{"formula": "BeGa2O4", "sg": "P2_1/m", "xc": "DFT-r2SCAN", "volume [Å³ per atom]": 11.2}
{"formula": "AlIn2Ga3As6", "sg": "P31m", "xc": "DFT (LDA)", "volume [Å³ per atom]": 23.9}
{"formula": "InGa3PAs3", "sg": "Pm", "xc": "PET-OMAD-S (machine-learned potential)", "volume [Å³ per atom]": 23.3}
{"formula": "Y3AlN4", "sg": "P-43m", "xc": "PET-MAD-S 1.6 (machine-learned potential)", "volume [Å³ per atom]": 16.0}
{"formula": "Si2GeO6", "sg": "C222", "xc": "DFT-r2SCAN", "volume [Å³ per atom]": 14.5}
{"formula": "GeSiO4", "sg": "Cmmm", "xc": "SevenNet-0 (machine-learned potential)", "volume [Å³ per atom]": 8.9}
{"formula": "Zr6CO", "sg": "P312", "xc": "MACE-MPA-0 (machine-learned potential)", "volume [Å³ per atom]": 18.7}
{"formula": "MgZn2Al2Si3N8", "sg": "Pm", "xc": "DFT-PBEsol", "volume [Å³ per atom]": 10.4}